Relaxed structures from a DFT study of Al(CH3)2ClF adsorbed on Al/Ru-terminated RuAl(110)

They can include metastable forms and reference structures, such as a clean host or a free molecule. Learned potentials proposed many of the starting structures, and made any amorphous part.

A slab (Al33C2ClFH6Ru32), relaxed in rev-vdW-DF2 with the first 32 atoms held:
75
Lattice="10.3674 0 0 -3.4558 9.7744 0 0 0 25" pbc="T T F"
Ru 0.864 1.222 6
Al 3.456 1.222 6
Ru 6.048 1.222 6
Al 8.639 1.222 6
Al 0 3.665 6
Ru 2.592 3.665 6
Al 5.184 3.665 6
Ru 7.776 3.665 6
Ru -0.864 6.109 6
Al 1.728 6.109 6
Ru 4.32 6.109 6
Al 6.912 6.109 6
Al -1.728 8.553 6
Ru 0.864 8.553 6
Al 3.456 8.553 6
Ru 6.048 8.553 6
Al 0 0 8.116
Ru 2.592 0 8.116
Al 5.184 0 8.116
Ru 7.776 0 8.116
Ru -0.864 2.444 8.116
Al 1.728 2.444 8.116
Ru 4.32 2.444 8.116
Al 6.912 2.444 8.116
Al -1.728 4.887 8.116
Ru 0.864 4.887 8.116
Al 3.456 4.887 8.116
Ru 6.048 4.887 8.116
Ru -2.592 7.331 8.116
Al 0 7.331 8.116
Ru 2.592 7.331 8.116
Al 5.184 7.331 8.116
Ru 0.865 1.222 10.217
Al 3.438 1.212 10.216
Ru 6.045 1.22 10.223
Al 8.641 1.222 10.213
Al 0.006 3.668 10.218
Ru 2.591 3.665 10.2
Al 5.194 3.668 10.198
Ru 7.786 3.671 10.204
Ru -0.862 6.105 10.211
Al 1.73 6.12 10.249
Ru 4.322 6.116 10.202
Al 6.914 6.11 10.208
Al 3.44 8.537 10.231
Ru 6.041 8.549 10.219
Al -1.733 8.564 10.224
Ru 0.861 8.557 10.222
Al 5.195 0.016 12.323
Al 10.352 0.014 12.338
Al 6.936 2.442 12.299
Ru 9.497 2.448 12.295
Al 1.707 2.476 12.346
Ru 4.291 2.47 12.258
Al 3.506 4.868 12.262
Ru 6.073 4.874 12.294
Ru 7.732 7.323 12.282
Al -0.037 7.365 12.287
Ru 4.346 9.717 12.289
Ru 2.549 0.021 12.359
Al -1.695 4.896 12.357
Ru 0.886 4.928 12.373
Al 5.134 7.295 12.367
Ru 2.518 7.272 12.546
H 1.271 4.924 14.151
C 1.782 6.013 14.24
F 5.549 0.482 14.252
Al 2.017 8.502 14.694
Cl -0.4 8.747 14.681
H 2.664 5.712 14.829
H 1.054 6.431 14.96
C 2.616 8.258 16.538
H 3.621 7.81 16.574
H 2.666 9.236 17.041
H 1.943 7.614 17.123

A slab (Al33C2ClFH6Ru32), relaxed in rev-vdW-DF2 with the first 32 atoms held:
75
Lattice="10.3674 0 0 -3.4558 9.7744 0 0 0 25" pbc="T T F"
Ru 0.864 1.222 6
Al 3.456 1.222 6
Ru 6.048 1.222 6
Al 8.639 1.222 6
Al 0 3.665 6
Ru 2.592 3.665 6
Al 5.184 3.665 6
Ru 7.776 3.665 6
Ru -0.864 6.109 6
Al 1.728 6.109 6
Ru 4.32 6.109 6
Al 6.912 6.109 6
Al -1.728 8.553 6
Ru 0.864 8.553 6
Al 3.456 8.553 6
Ru 6.048 8.553 6
Al 0 0 8.116
Ru 2.592 0 8.116
Al 5.184 0 8.116
Ru 7.776 0 8.116
Ru -0.864 2.444 8.116
Al 1.728 2.444 8.116
Ru 4.32 2.444 8.116
Al 6.912 2.444 8.116
Al -1.728 4.887 8.116
Ru 0.864 4.887 8.116
Al 3.456 4.887 8.116
Ru 6.048 4.887 8.116
Ru -2.592 7.331 8.116
Al 0 7.331 8.116
Ru 2.592 7.331 8.116
Al 5.184 7.331 8.116
Ru 0.863 1.225 10.209
Al 3.445 1.23 10.214
Al 8.632 1.224 10.219
Al 5.195 3.648 10.187
Al 0.005 3.665 10.21
Ru 2.597 3.681 10.216
Ru 7.776 3.666 10.219
Ru -0.856 6.1 10.2
Al 1.744 6.132 10.222
Ru 4.328 6.083 10.199
Al 6.931 6.122 10.208
Al -1.748 8.542 10.223
Al 3.432 8.525 10.235
Ru 0.857 8.584 10.243
Ru 6.037 8.553 10.188
Ru 6.046 1.195 10.254
Al 5.255 7.267 12.24
Ru 2.462 0.012 12.304
Al 10.247 0.019 12.295
Ru -0.852 2.473 12.294
Ru 4.31 2.513 12.267
Ru 6.079 4.849 12.269
Al -1.699 4.907 12.347
Ru 0.891 4.886 12.299
Al 0.077 7.293 12.253
Ru 4.252 9.719 12.33
Al 6.933 2.398 12.367
Al 1.728 2.451 12.353
Al 3.463 4.949 12.367
Ru -2.577 7.362 12.365
Al 5.064 0.068 12.524
Ru 2.632 7.393 12.504
H 4.462 9.239 14.12
C 3.856 8.227 14.224
Cl -1.245 8.252 14.318
F 1.423 9.667 14.51
H 4.632 7.522 14.573
Al 1.537 7.865 14.638
H 3.394 8.538 15.194
C 1.341 7.153 16.443
H 0.534 6.404 16.466
H 2.261 6.656 16.785
H 1.088 7.943 17.166

A slab (Al33C2ClFH6Ru32), relaxed in rev-vdW-DF2 with the first 32 atoms held:
75
Lattice="10.3674 0 0 -3.4558 9.7744 0 0 0 25" pbc="T T F"
Ru 0.864 1.222 6
Al 3.456 1.222 6
Ru 6.048 1.222 6
Al 8.639 1.222 6
Al 0 3.665 6
Ru 2.592 3.665 6
Al 5.184 3.665 6
Ru 7.776 3.665 6
Ru -0.864 6.109 6
Al 1.728 6.109 6
Ru 4.32 6.109 6
Al 6.912 6.109 6
Al -1.728 8.553 6
Ru 0.864 8.553 6
Al 3.456 8.553 6
Ru 6.048 8.553 6
Al 0 0 8.116
Ru 2.592 0 8.116
Al 5.184 0 8.116
Ru 7.776 0 8.116
Ru -0.864 2.444 8.116
Al 1.728 2.444 8.116
Ru 4.32 2.444 8.116
Al 6.912 2.444 8.116
Al -1.728 4.887 8.116
Ru 0.864 4.887 8.116
Al 3.456 4.887 8.116
Ru 6.048 4.887 8.116
Ru -2.592 7.331 8.116
Al 0 7.331 8.116
Ru 2.592 7.331 8.116
Al 5.184 7.331 8.116
Ru 0.867 1.221 10.207
Al 3.45 1.21 10.212
Ru 6.043 1.23 10.207
Al 8.64 1.218 10.202
Al -0.007 3.667 10.204
Ru 2.597 3.663 10.205
Al 5.183 3.669 10.208
Ru 7.769 3.665 10.209
Ru -0.869 6.129 10.244
Al 1.721 6.108 10.183
Ru 4.319 6.107 10.208
Al 6.917 6.114 10.213
Ru 0.852 8.544 10.246
Ru 6.058 8.545 10.209
Al 3.459 8.562 10.204
Al -1.727 8.555 10.27
Ru 7.784 0.021 12.295
Ru 4.326 2.438 12.284
Ru 9.487 2.429 12.292
Al 1.703 2.462 12.317
Al 6.903 2.452 12.342
Al -1.702 4.865 12.317
Ru 0.904 4.888 12.265
Al 3.484 4.863 12.34
Ru 6.051 4.885 12.286
Ru 2.61 7.289 12.259
Al 5.157 7.35 12.321
Al -3.441 9.767 12.323
Al 1.756 9.759 12.319
Ru 2.612 0.061 12.364
Ru 7.722 7.292 12.38
Al -0.025 7.349 12.471
H 2.637 0.711 14.256
F 0.202 7.266 14.373
Cl 7.524 7.204 14.873
C 2.615 0.233 15.287
Al -0.87 8.061 15.585
H 1.731 0.703 15.75
H 3.512 0.671 15.759
H -0.502 6.212 17.331
C -0.463 7.313 17.34
H 0.544 7.604 17.678
H -1.174 7.658 18.107

A slab (Al33C2ClFH6Ru32), relaxed in rev-vdW-DF2 with the first 32 atoms held:
75
Lattice="10.3674 0 0 -3.4558 9.7744 0 0 0 25" pbc="T T F"
Ru 0.864 1.222 6
Al 3.456 1.222 6
Ru 6.048 1.222 6
Al 8.639 1.222 6
Al 0 3.665 6
Ru 2.592 3.665 6
Al 5.184 3.665 6
Ru 7.776 3.665 6
Ru -0.864 6.109 6
Al 1.728 6.109 6
Ru 4.32 6.109 6
Al 6.912 6.109 6
Al -1.728 8.553 6
Ru 0.864 8.553 6
Al 3.456 8.553 6
Ru 6.048 8.553 6
Al 0 0 8.116
Ru 2.592 0 8.116
Al 5.184 0 8.116
Ru 7.776 0 8.116
Ru -0.864 2.444 8.116
Al 1.728 2.444 8.116
Ru 4.32 2.444 8.116
Al 6.912 2.444 8.116
Al -1.728 4.887 8.116
Ru 0.864 4.887 8.116
Al 3.456 4.887 8.116
Ru 6.048 4.887 8.116
Ru -2.592 7.331 8.116
Al 0 7.331 8.116
Ru 2.592 7.331 8.116
Al 5.184 7.331 8.116
Ru 0.868 1.236 10.246
Al 3.454 1.228 10.183
Ru 6.051 1.217 10.205
Al 8.649 1.232 10.213
Ru 2.571 3.663 10.244
Al 5.18 3.671 10.204
Ru 7.777 3.663 10.207
Ru -0.854 6.102 10.209
Al 1.725 6.102 10.213
Ru 4.318 6.116 10.209
Al 6.916 6.11 10.202
Al -1.736 8.546 10.204
Ru 0.865 8.554 10.208
Al 3.452 8.552 10.208
Ru 6.038 8.554 10.207
Al -0.003 3.663 10.27
Ru 4.332 2.406 12.265
Al 6.885 2.462 12.316
Al -1.716 4.875 12.323
Al 3.485 4.87 12.318
Ru 6.056 4.907 12.292
Al -0.027 7.349 12.321
Ru 2.595 7.328 12.286
Al 5.173 7.336 12.342
Ru 7.758 7.316 12.295
Al -3.432 9.752 12.319
Ru -0.818 9.771 12.259
Al 1.76 9.756 12.34
Ru 4.327 9.77 12.283
Ru 9.452 2.404 12.366
Ru 0.882 4.95 12.38
Al 1.702 2.461 12.47
H 8.833 2.149 14.247
F 1.855 2.271 14.371
Cl 0.897 5.162 14.874
C 9.283 2.339 15.274
Al 0.74 3.014 15.578
H 8.547 3.019 15.736
H 9.17 1.35 15.753
C 1.572 2.869 17.337
H 2.595 3.277 17.337
H 1.636 1.819 17.664
H 1.002 3.415 18.105

A slab (Al33C2ClFH6Ru32), relaxed in rev-vdW-DF2 with the first 32 atoms held:
75
Lattice="10.3674 0 0 -3.4558 9.7744 0 0 0 25" pbc="T T F"
Ru 0.864 1.222 6
Al 3.456 1.222 6
Ru 6.048 1.222 6
Al 8.639 1.222 6
Al 0 3.665 6
Ru 2.592 3.665 6
Al 5.184 3.665 6
Ru 7.776 3.665 6
Ru -0.864 6.109 6
Al 1.728 6.109 6
Ru 4.32 6.109 6
Al 6.912 6.109 6
Al -1.728 8.553 6
Ru 0.864 8.553 6
Al 3.456 8.553 6
Ru 6.048 8.553 6
Al 0 0 8.116
Ru 2.592 0 8.116
Al 5.184 0 8.116
Ru 7.776 0 8.116
Ru -0.864 2.444 8.116
Al 1.728 2.444 8.116
Ru 4.32 2.444 8.116
Al 6.912 2.444 8.116
Al -1.728 4.887 8.116
Ru 0.864 4.887 8.116
Al 3.456 4.887 8.116
Ru 6.048 4.887 8.116
Ru -2.592 7.331 8.116
Al 0 7.331 8.116
Ru 2.592 7.331 8.116
Al 5.184 7.331 8.116
Ru 0.852 1.214 10.246
Al 3.458 1.231 10.204
Ru 6.057 1.215 10.209
Al -0.006 3.654 10.213
Ru 2.587 3.674 10.207
Al 5.184 3.662 10.202
Ru 7.778 3.665 10.207
Ru -0.859 6.107 10.205
Al 1.727 6.112 10.208
Ru 4.312 6.109 10.209
Al 6.905 6.111 10.204
Al -1.735 8.553 10.183
Ru 0.864 8.551 10.208
Al 3.461 8.558 10.213
Ru 6.043 8.572 10.244
Al 8.64 1.224 10.27
Al 5.156 0.02 12.321
Al 1.756 2.429 12.319
Al 6.926 2.437 12.323
Ru 4.328 2.465 12.295
Ru 0.87 4.882 12.284
Al 3.447 4.896 12.342
Ru 6.031 4.873 12.292
Al 8.614 4.906 12.316
Ru -2.553 7.332 12.265
Al 0.028 7.307 12.34
Ru 2.595 7.329 12.286
Al 5.209 7.309 12.318
Ru -0.846 9.733 12.259
Ru -0.844 2.505 12.364
Ru 4.266 9.736 12.381
Al 10.342 0.018 12.471
H -0.819 3.161 14.253
F -3.253 9.711 14.373
Cl 4.069 9.65 14.874
C -0.84 2.681 15.284
Al 9.498 0.735 15.583
H 8.643 3.149 15.748
H 0.057 3.119 15.756
H 6.408 8.665 17.334
C 6.453 9.765 17.339
H 0.552 0.277 17.671
H 9.203 0.342 18.108
